DFT results

## Bi1 Sb1 Te3 (space group P2/m), Nb substitutional on Sb, an ordered alloy
DD-RSH-CAM results
distance from the Nb atom to its nearest neighbour, Te (charge +2): 2.75 Å
displacement of the Nb atom from the lattice site (charge +2): 0.11 Å
distance from the Nb atom to its nearest neighbour, Te (charge +1): 2.82 Å
displacement of the Nb atom from the lattice site (charge +1): 0.14 Å
distance from the Nb atom to its nearest neighbour, Te (charge 0): 2.85 Å
displacement of the Nb atom from the lattice site (charge 0): 0.14 Å

## sphalerite zinc telluride, Nb substitutional on Zn
r2SCAN+rVV10 results
distance from the Nb atom to its nearest neighbour, Te (charge +1): 2.74 Å
displacement of the Nb atom from the lattice site (charge +1): 0.10 Å
distance from the Nb atom to its nearest neighbour, Te (charge 0): 2.75 Å
displacement of the Nb atom from the lattice site (charge 0): 0.18 Å
distance from the Nb atom to its nearest neighbour, Te (charge -1): 2.76 Å
displacement of the Nb atom from the lattice site (charge -1): 0.24 Å